{"compound": "gaseous N,N'-diisopropyl-N'',N''-dimethylguanidine (Hguan)", "system": "C atom (bonded to 3 N), one molecule in free space", "method": "r²SCAN+rVV10", "smallest bond length d(C–N) [Å]": 1.28, "longest C–N bond length [Å]": 1.40}
{"compound": "non-crystalline SiO2 carrying 4.1 OH per nm² of surface", "system": "C atom (bonded to 2 N, and to Si of the surface) of intact adsorbed 1,3-dimethylimidazol-2-ylidene, adsorbed at an areal density of 0.69/nm²", "method": "r²SCAN+rVV10", "remark": "one small patch, and a learned potential made the glass; the surface is metastable, as it has a lower form; at best metastable, as a reacted form is lower", "smallest bond length d(C–N) [Å]": 1.34, "longest C–N bond length [Å]": 1.35, "interatomic distance of the C-Si bond (adsorbate to substrate) [Å]": 1.95, "height relative to the topmost heavy atom of the surface before adsorption [Å]": 0.5}